Simulation summary

r²SCAN run on tetragonal CoPt(001) (#129), 21.7 Å thin film finished: DOS within ~0.2 eV of E_F = 0.868 states/eV per atom, spin polarisation near the Fermi level = -63.70 %, largest local spin magnetic moment μ_spin = 2.132 Bohr magnetons
LDA run on CaAgCuSi2 (I-4m2) finished: DOS within ~0.2 eV of E_F = 0.288 states/eV per atom
r²SCAN run on TiRh4Al5 (P4/mmm), (110) surface, 4.2 Å film finished: DOS within ~0.2 eV of E_F = 0.668 states/eV per atom
r²SCAN run on HfIrGe (Pnma), (100) surface, 6.5 Å film finished: DOS within ~0.2 eV of E_F = 0.522 states/eV per atom
GGA-PBEsol run on Ni2AuGa, (100) film, about 9 Å thick (on the ordered crystal's own axes) finished: DOS within ~0.2 eV of E_F = 0.621 states/eV per atom
HSE06 run on orthorhombic RuIr5(100) (#65), 5.7 Å thin film finished: DOS within ~0.2 eV of E_F = 0.781 states/eV per atom
r²SCAN run on triclinic Au3GeSb(010) (#2), 12.4 Å thin film finished: DOS within ~0.2 eV of E_F = 0.388 states/eV per atom
GGA-PBEsol run on TiTa2Ru5Al2 (P4/mmm) finished: DOS within ~0.2 eV of E_F = 0.359 states/eV per atom